Simulation summary

Task: estimate the HISS result for CrMg₃ (I4/mmm, tetragonal).
Answer: computed VBM–CBM gap 0.00 eV

Q: What does PBEsol+DMFT give for Cr3P4 (Immm)?
A: The computed VBM–CBM gap is 0.00 eV.

Experimentally, unstrained Ga2S3 (Cc) has a band gap of 2.8 eV.
Q: What does PBEsol give for gallium(III) sulfide (Ga₂S₃) (I4₁md, tetragonal) (-2% uniaxial deformation along [001])?
A: The computed VBM–CBM gap is 2.47 eV.

Q: What does HSE06 give for BePb₃S₄ (I4̄2m, tetragonal)?
A: The computed VBM–CBM gap is 0.87 eV.

Task: estimate the HSEsol result for Zr₃CuN (Cmcm, orthorhombic).
Answer: computed VBM–CBM gap 0.00 eV

Task: estimate the PBEsol result for In₃Ga₃NSb₅ (Pmm2, orthorhombic).
Answer: computed VBM–CBM gap 0.00 eV

Task: estimate the r2SCAN result for MgLaFe₂Sb₂ (P3̄m1, trigonal).
Answer: computed VBM–CBM gap 0.00 eV

Q: What does PBEsol give for V2WO8 (Cmm2) (remark: doubtful: two programs disagree under PBEsol)?
A: The computed VBM–CBM gap is 0.81 eV.

Q: What does r2SCAN give for PdAu (Fd3̄m, cubic)?
A: The computed VBM–CBM gap is 0.00 eV.

Q: What does HSE06+D3 give for selenium dioxide (SeO₂) (Pmc2₁, orthorhombic) (ε_biax = +1.5% in the (100) plane)?
A: The computed VBM–CBM gap is 5.21 eV.

Task: estimate the HSE06 result for TiPtS2Se2 (P-3m1) (-0.75% biaxial strain in the (11-20) plane).
Answer: computed VBM–CBM gap 0.26 eV

Task: estimate the PBEsol result for EuPt (P6₃/mmc, hexagonal).
Answer: computed VBM–CBM gap 0.00 eV

Task: estimate the r2SCAN result for Mn2Ni3Au3 (Pmmm).
Answer: computed VBM–CBM gap 0.00 eV

Task: estimate the GAM result for Ga3Al2N4Sb (Cm).
Answer: computed VBM–CBM gap 0.00 eV

Q: What does LDA give for ZrWSn₂S₈ (C2/m, monoclinic)?
A: The computed VBM–CBM gap is 0.00 eV.

Q: What does SCAN+rVV10 give for Cs2NaNF6 (Fm-3m) (at 6 GPa)?
A: The computed VBM–CBM gap is 3.28 eV.

Task: estimate the HSE06 result for stannite Cu2HgSiTe4 (I-42m) (-1% uniaxial strain along [100]).
Answer: computed VBM–CBM gap 0.86 eV

Q: What does r2SCAN+D3(BJ) give for KLaSb (Imm2, orthorhombic) (under an applied pressure of 6 GPa)?
A: The computed VBM–CBM gap is 0.00 eV.

Q: What does HSE06 give for CuAl₂S₃I (Cm, monoclinic) (ε = +4.5% along [100], all other strain components zero)?
A: The computed VBM–CBM gap is 2.64 eV.

Q: What does LC-ωPBE give for Cs₄Se₂TeS₃ (Cc, monoclinic) (38% unlike-species pairs, P1 ordering) (remark: doubtful: a label or description may not fit the structure that was computed)?
A: The computed VBM–CBM gap is 6.86 eV.

Task: estimate the PBEsol+DMFT result for Co₂Ir₆Ni (Fmmm, orthorhombic).
Answer: computed VBM–CBM gap 0.00 eV

Task: estimate the PBEsol result for Li₂Ba₂SbBi (P6̄m2, hexagonal) (+1.5% shear deformation between [0001] and [112̄0]).
Answer: computed VBM–CBM gap 0.49 eV

Task: estimate the MGGAC result for La₂TaNbO₈ (P2, monoclinic) (+2.25% shear deformation between [100] and [010]).
Answer: computed VBM–CBM gap 4.20 eV

Task: estimate the HSE06 result for wurtz-stannite Cu₂HgSiS₄.
Answer: computed VBM–CBM gap 1.67 eV